{"compound": "alpha-B2O3", "space_group": "P3121", "method": "DFT-r2SCAN", "high-frequency relative permittivity": 2.69, "wavenumber of the softest optical phonon [cm⁻¹]": 124, "highest Γ-point phonon frequency including LO–TO splitting [cm⁻¹]": 1588, "Reststrahlen band width (Re ε < 0) within 770–1250 cm⁻¹ [cm⁻¹]": 0}